DFT results

* InP (indium phosphide) (F-43m), C_In at the In core of the 30° Shockley partial dislocation, Burgers vector 1/6⟨112⟩, line along ⟨110⟩, glide plane (111), core structure: glide set, with its core atoms paired along the line, one defect per 16.7 Å of line: r²SCAN distance from C to its nearest atom (in the bulk, charge +1) 1.99 Å, Löwdin charge of C (in the bulk, charge +1) -0.42 e